Simulation summary

crystal & symmetry & theory & density ρ [g/cm3] & energy relative to competing phases [meV per atom] & cohesive energy [eV/atom] & electronic DOS g(E$_{F}$) [per eV per atom] \\
\hline
Ti$_{7}$V$_{2}$Sn$_{2}$C$_{8}$ & P3m1 & r2SCAN meta-GGA & 5.80 & 51 & 6.55 & 0.30 \\
Pt$_{4}$Ag$_{4}$Ga & P$\bar{3}$m1 & r2SCAN meta-GGA & 14.15 & 32 & 4.32 & 0.37 \\